Computed values

compound & symmetry & theory & result \\
\hline
Tl2ScInBr6 & R-3 & r2SCAN+rVV10 & magnitude of the Br quadrupole coupling constant 78.6 MHz; highest ν_NQR(Br) 39.6 MHz \\
CsNaZn3O4 & Cm & r2SCAN & magnitude of the Na quadrupole coupling constant 5.86 MHz; highest ν_NQR(Na) 2.95 MHz \\